extra H atom at an interstitial site near the amorphous HfO2/amorphous SiO2 interface, 1.8 Å from interface 1 in a-HfO2, bonded to 1 O for q = +1 and to 2 Hf for q = -1; HSE06 (remark: one site in one model; a metastable level; the H stays a proton, with its electrons on the stack's own atoms; not converged with the cell's size; its depth differs with its charge; this method missed its lab check); transition level above valence band of amorphous HfO2 (+1/0) 4.88 eV; transition level below conduction band of amorphous HfO2 (+1/0) 0.67 eV; transition level above valence band of amorphous SiO2 (+1/0) 5.69 eV; transition level below conduction band of amorphous SiO2 (+1/0) 1.78 eV